Calculated properties

compound	symmetry	theory	distance to the next valence band [eV]
Al3AgAs2Te2	P-4m2	r2SCAN+rVV10	0.00
CsBa2ReO6	R-3	r²SCAN	0.11
KVO2(SO4)·H2O	P212121	r²SCAN	0.00
TiZrO4	I41/a	r²SCAN	0.00
KSn3Cl7	C2/m	r2SCAN+rVV10	0.18
C11H17FN8O3	P-1	r2SCAN+rVV10	0.00
Sr2BiRhO6	C2/m	r²SCAN	0.29
PtRb2F6	P-3m1	r²SCAN	0.00
C4H4AgN3O2	Pca21	r2SCAN+rVV10	0.00
SrNdAl3O7	Cmm2	r²SCAN	0.05
Na2GeTeS4	I-4	r²SCAN	0.53
NdYBr3	C2/m	r2SCAN+rVV10	0.14
AlZnRbAs2	Cmme	r2SCAN+rVV10	0.39
β-AlLiH4	-	r2SCAN+rVV10	0.25
PbTe	I4/mmm	r2SCAN+rVV10	1.49
RhAsS	Pmn21	r²SCAN	0.51
AgKS	Pnma	r2SCAN+rVV10	0.00
Bi2PdFeZr2	I-42d	r²SCAN	0.00
SrP5	P21	r²SCAN	0.01
HfCsON	Pca21	r²SCAN	0.04
C10H16N6S	P-1	r2SCAN+rVV10	0.06
olivine MgLiPO4	-	r²SCAN	0.00
Ta3YO9	P21/m	r²SCAN	0.00
Mg2RbCl5	Cmcm	r2SCAN+rVV10	0.24
(H3O)2MgZr2(SO4)6·2H2O	P1	r2SCAN+rVV10	0.99
CeNaON	R-3m	r²SCAN	1.06
Lu2Ba2O5	P4/mmm	r²SCAN	0.00
C4H6N4O8	P-1	r2SCAN+rVV10	0.00
Sn2Cs4Te7	C2/c	r2SCAN+rVV10	0.00
Cu3LaS3	P-31m	r²SCAN	0.00
BiScO3	R3c	r²SCAN	0.00
Bi2Pt4Hf3Sb2	I-42m	r²SCAN	0.29